First-principles data

With DFT-r2SCAN, we obtain for rhombohedral Ca7Ge2Bi2 (space group No. 166) a shear modulus of 21 GPa and a Young's modulus of 53 GPa.
Calculations on tetragonal CdGa2GeN4 (space group No. 121) with r2SCAN+rVV10 yield a shear modulus of 91 GPa and a Young's modulus of 233 GPa.